With r²SCAN, we obtain for the (110) surface of Y2Cu2Ga [Cmmm] (3.9 Å film) a work function of 3.02 eV.